Simulation summary

| Compound | Symmetry | Functional | DOS(E_F) [per eV per atom] |
|---|---|---|---|
| HfRh₂Al₅ | I4/mmm | DFT-r2SCAN | 0.48 |
| V₂Ni₃Ru₃ | Pmmm | DFT-r2SCAN | 0.67 |
| La₈PtCu₂ | C2/m | DFT-r2SCAN | 0.88 |
| La4In2C | I41/amd | DFT-r2SCAN | 0.73 |
| Sc₂Rh | I4/mcm | DFT-r2SCAN | 1.01 |
| La₆NiGa₂ | P-62m | DFT-r2SCAN | 0.89 |
| YZn | Pnma | DFT-r2SCAN | 0.64 |
| LaCu₃Si₂ | C2/m | DFT-r2SCAN | 0.31 |